Calculated properties

Calculations on an O atom (neighbours Ga at 1.90 Å (which has 4 O), Ga at 1.90 Å (4 O), Zn at 2.09 Å (4 O), Zn at 2.20 Å (5 O); 2.72 Å from the defect) at an O vacancy (charge +2; the missing O was bonded to 1 Ga and 3 Zn; nearest metals Zn at 2.1 Å, Zn at 2.6 Å, Zn at 2.7 Å, Ga at 2.9 Å and In at 3.5 Å) in amorphous InGaZnO4 (1 eV broadening, energy scale calibrated to ZnO's measured peak) with r²SCAN with a full core hole (remark: not checked against measurements; a learned potential made the glass) yield a σ_peak (O K-edge absorption, 1st of 3 peaks) of 0.97 Mb, an O K-edge absorption cross section at the 2nd of 3 peaks of 0.90 Mb and an O K-edge absorption cross section at the 3rd of 3 peaks of 0.57 Mb.